Calculated properties

| compound | system | theory | remark | Fermi level above the amorphous Al2O3 VBM at which charge states +1 and 0 have equal formation energy [eV] |
|---|---|---|---|---|
| interstitial H near the interface of amorphous Al2O3 on amorphous SiO2 | 4.7 Å into the amorphous SiO2 from interface 1, bonded to 1 O at charge +1, bonded to 1 Si at charge -1 | HISS | one site in one model; a metastable level in HSE06; includes a wider rearrangement of the stack; the H stays a proton, with its electrons on the stack's own atoms; not converged with the cell's size; the same calculation in HSE06 missed its lab check | 5.45 |